DFT results

Mg-on-Zn substitutional defect near the amorphous Al2O3/amorphous InGaZn4O7 heterointerface, a-InGaZn4O7 side of interface 1, d = 2.4 Å
functional: TASK
remark: one site in one model; shallow levels aren't counted
stable charge state across the a-InGaZn4O7 band gap: 0.00 e

oxygen vacancy with incorporated chlorine near the interface between amorphous HfO2 and the amorphous InGaZn4O7 beneath it, a-HfO2 side of interface 1, d = 0.2 Å
functional: hybrid DFT (HSE06)
remark: one site in one model; shallow levels aren't counted
stable charge state across the a-InGaZn4O7 band gap: 1 e